With PBEsol, we obtain for ordered YGa0.5In0.5N2 (R3m) (in the Y2ScInN4 lattice) a mean distance to the nearest neighbour of 2.331 Å and a mean distance from the Ga site to its 6 nearest neighbours of 2.263 Å.

Calculations on α-ThSi2-type CaSi2 (in the EuSi2 lattice) with PBE yield a mean distance to the nearest neighbour of 2.576 Å and a mean distance from the Ca site to its 12 nearest neighbours of 3.179 Å.

With PBEsol, we obtain for CoGe2Ni3Si2 (P4mm) ([001] axis strained by +1.6%, remaining dimensions unchanged) a mean distance to the nearest neighbour of 2.377 Å, a shortest distance from Ni to its first shell of neighbours of 2.336 Å and a longest distance from Ni to its first shell of neighbours of 2.741 Å.

With PBEsol, we obtain for ordered Mg0.5Cd0.5S0.625Se0.375 (R3m) (in the Mg4Zn4S5Se3 lattice) a mean distance to the nearest neighbour of 2.402 Å and a mean distance from the Cd site to its 4 nearest neighbours of 2.456 Å.